DFT results

When titanium substituting for arsenic in a sheet of InAsS3 (1 out of 4) is calculated with PBEsol (remark: doubtful: the moment doesn't fit the electron count, so bands are partly filled on this k-mesh), the net spin moment of the cell is 0.777 μB and the largest spin moment on one atom is 0.427 μB.
When phosphorus substituting for selenium in tetragonal Cd2GeSe4 (I-4) (1 out of 20) is calculated with r²SCAN, the net spin moment of the cell is 1 μB and the largest spin moment on one atom is 0.445 μB.
When a neutral hydrogen vacancy (site 2 of 2) in triclinic K3H2GeNO3 (P-1) (supercell of 40 atoms) is calculated with LDA, the net spin moment of the cell is 1 μB and the largest spin moment on one atom is 0.690 μB.
When a neutral radium vacancy in hexagonal In2RaP2 (P6_3/mmc) (supercell of 30 atoms) is calculated with EV93 (remark: doubtful), the net spin moment of the cell is 0.445 μB and the largest spin moment on one atom is 0.010 μB.
When bismuth substituting for tellurium (next to 1 Cd, 1 Hg and 2 Mg) in orthorhombic ordered Mg0.5Cd0.25Hg0.25Te (Amm2) (1 out of 16) is calculated with rVV10 (remark: doubtful), the net spin moment of the cell is 0.225 μB and the largest spin moment on one atom is 0.059 μB.
When a neutral Ga vacancy (site 1 of 4) in Ga4Se3S (Pmn21) (32-atom cell) is calculated with HSE06+D3(BJ) (remark: doubtful), the net spin moment of the cell is 0.500 μB and the largest spin moment on one atom is 0.059 μB.
We ran LDA on ruthenium substituting for molybdenum (site 2 of 2) in beta′-molybdenum trioxide (1 out of 8) (remark: doubtful: the moment doesn't fit the electron count, so bands are partly filled on this k-mesh) and found that its net spin moment of the cell is 1.627 μB and its largest spin moment on one atom is 0.755 μB.
When hafnium substituting for vanadium in palmierite-type strontium orthovanadate (1 out of 4) is calculated with PBEsol, the net spin moment of the cell is 1 μB and the largest spin moment on one atom is 0.225 μB.